When wz-GaN:Be,Hf with 16.7% Be and 16.7% Hf as percentages of all cation sites (zero external stress, random alloy modelled by one Ga32Be8Hf8N48 SQS) is calculated with hybrid DFT (HSE06) (remark: the same calculation in r2SCAN+rVV10 missed its lab check), the high-frequency dielectric constant perpendicular to the c axis is 5.39 and the high-frequency dielectric constant parallel to the c axis is 5.55. We ran DFT (LDA) on wz-AlN:In,La with 16.7% In and 16.7% La as percentages of all cation sites (zero external stress, random alloy modelled by one Al32In8La8N48 SQS) (remark: the same calculation in r2SCAN+rVV10 missed its lab check) and found that its high-frequency dielectric constant perpendicular to the c axis is 6.02 and its high-frequency dielectric constant parallel to the c axis is 6.12.